First-principles data

Ru (P6₃/mmc, #194), cleavage along a (0001) plane doped with Cu at Ru sites, Cu areal density 15.79 nm⁻², i.e. 1 per 2D primitive cell, uncharged cell, interlayer spacing 2.13 Å at the cut
functional: PBEsol on rescaled r2SCAN geometries
remark: the same calculation in r2SCAN missed its lab check
change in the relaxed work of separation per Cu atom (its segregation energy from the crystal to the new surface, negative if it embrittles): -0.75 eV
relative change in the relaxed work of separation (from the pure crystal's): -31.8 %

NiAl (Pm3̄m, #221), cleavage along a (110) plane doped with Cu at Ni sites, 1 Cu per 4 primitive 2D cells (2.16 nm⁻²), neutral cell, cleavage plane between layers 2.02 Å apart, both faces expose Ni and Al
functional: PBEsol on rescaled r2SCAN geometries
remark: not checked against measurements
change in the relaxed work of separation per Cu atom (its segregation energy from the crystal to the new surface, negative if it embrittles): -0.37 eV
relative change in the relaxed work of separation (from the pure crystal's): -3.6 %
relaxed work of separation (both faces together): 3.49 J/m²